Q: What does r²SCAN give for hydrogen at the Σ9 (221)[1$\bar{1}$0] symmetric tilt grain boundary in bcc tungsten (solute coverage of one atom per 0.90 nm²) (remark: not checked against measurements)?
A: The ΔE$_{FS}$, interstitial solute from bulk W to the cleaved surface, solute not relocated after cleavage (negative if bound) is -1.64 eV.